Tb4Zr2N5 [C2/m] | r2SCAN | formation energy -1.76 eV per atom